DFT results

Task: estimate the hybrid DFT (HSE06) result for a substitutional tungsten impurity at the molybdenum site (W_Mo) (next to 6 Se) in a sheet of NbMo2Se4Te2 (1 out of 6) (remark: doubtful: it includes the strain energy of another functional's geometry).
Answer: substitution energy 0.3 eV

Task: estimate the DFT-PBEsol result for a substitutional tantalum impurity at the molybdenum site (Ta_Mo) in V2Mo2Al3 in R-3m, No. 166 (1 out of 8).
Answer: substitution energy 0.4 eV